| Formula | Space group | System | Method | Remark | Result |
|---|---|---|---|---|---|
| Ba3SeTe2 | No. 187 | in the unit cell of Pb3SeTe2 | PBEsol | - | nearest-neighbor distance averaged over all atoms 3.158 angstrom; average first-shell bond length around the Ba site 3.218 angstrom |
| GeSi2O6 | C2 | +1.6% uniaxial strain along [001], other dimensions held | LDA | - | electron band mass 0.60 m0 |
| YScGaN3 | No. 47 | - | PBE | - | heat of formation -1.09 eV atom⁻¹ |
| ordered In0.75Ga0.25Te | No. 121 | - | PBEsol | - | unit-cell edge length a 8.264 angstrom; unit-cell parameter c 6.907 angstrom; volumetric mass density 6.510 g/cm^3; nearest-neighbor distance averaged over all atoms 2.881 angstrom |
| ordered AlP0.5As0.5 | No. 160 | -3.6% isotropic strain within the (11-20) plane | PBEsol | - | unit-cell edge length a 3.863 angstrom; unit-cell parameter c 18.62 angstrom; volumetric mass density 3.211 g/cm^3; nearest-neighbor distance averaged over all atoms 2.343 angstrom; min. As–1NN distance 2.385 angstrom; longest As bond length in the first coordination shell 2.414 angstrom |
| RePtS2Te2 | No. 44 | +1% isotropic strain within the (100) plane | PET-OMat-S (machine-learned potential) | - | cell volume per atom 24.7 A^3/atom |
| MgScGaO4 | No. 160 | (0001) plane strained biaxially by +1.6%, remaining dimensions unchanged | PET-OMAD-S (machine-learned potential) | - | strain energy Es 6.699 meV atom⁻¹; average in-plane stress (tensile positive) 5.740 GPa |
| CrFeBr6 | - | sheet, +1.6% in-plane biaxial strain | HSE06 | not the ground state | ionization potential 7.67 eV |
| RuIrO4 | No. 14 | - | PBEsol | - | D(E) averaged from about 0.4 eV below to about 0.4 eV above EF 0.558 states/eV per atom |
| Ge3Si3N8 | Pm | +1% uniaxial strain along [100], other dimensions held | PBE | - | calculated smallest direct gap 3.044 eV |
| Cd2MgS2Se | No. 156 | - | LDA | - | calculated smallest direct gap 0.955 eV |
| FeCu2PtNi4 | No. 99 | - | PBE | - | cell volume per atom 11.9 A^3/atom |